DFT results

a-SiO2 slab with a surface OH concentration of 4.1 per nm², reaction (O)2ZrCl2* + H2O → (O)2ZrCl(OH)* + HCl (co-reactant's ligand exchange; following O-H* + ZrCl4 → O-ZrCl3* + HCl and then O-H* + O-ZrCl3* → (O)2ZrCl2* + HCl; the grafted Zr is bonded to two O and one OH of the surface), 1.45 nm² supercell | transition-state theory on RPBE//r²SCAN+rVV10 (remark: r2SCAN+rVV10 missed its lab check on barriers; one patch of a glass that a learned potential made; the products lie above the transition state) | log10(r/s⁻¹) per free site from the gas at 1 Torr and 200 °C -0.3 | log10(r/s⁻¹) per free site from the gas at 1 Torr and 300 °C 0.0 | log10(r/s⁻¹) per free site from the gas at 1 Torr and 400 °C 0.2 | log10 of the rate constant (s⁻¹) for reaction from the adsorbed state at 100 °C -1.7 | log10 of the rate constant (s⁻¹) for reaction from the adsorbed state at 200 °C 1.1 | log10 of the rate constant (s⁻¹) for reaction from the adsorbed state at 300 °C 3.0